Calculated properties

## chalcopyrite CuBS2, (110) plane strained biaxially by +2%
GGA-PBEsol results
static dielectric constant: 10

## Sc2Se3 (scandium(III) selenide) (C2/m, #12)
r²SCAN-L results
E_f: -1.9 eV per atom

## MgMoRh2 (P4/mmm)
GGA-PBEsol results
computed band gap: 0.0 eV

## CaF2-type iron disilicide, (111) plane strained biaxially by +1%
MACE-MPA-0 (machine-learned potential) results
softest optical mode frequency at q = 0 (negative if unstable): 255.2 cm⁻¹

## BaSrHgAs2 (Cmc2_1, #36)
HSE results
computed direct gap Eg,dir: 0.689 eV
hole eff. mass (directional harmonic avg.): 0.230 m₀

## Ba3In2O6 (I4/mmm), +2% uniaxial strain along [110]
r²SCAN+D3(BJ) results
one-third of the trace of the high-frequency dielectric tensor: 4.284
long-wavelength refractive index n∞ averaged over polarisation directions: 2.070

## Ti2S4Br3Cl (P1, #1), keeping the Hf2S4Br3Cl lattice
SevenNet-0+D3(BJ) (machine-learned potential) results
softest optical mode frequency at q = 0 (negative if unstable): 43.54 cm⁻¹

## ZrNb3C4 (Pm-3m)
rSCAN results
D(E) averaged from about 0.2 eV below to about 0.2 eV above EF: 0.320 states/eV per atom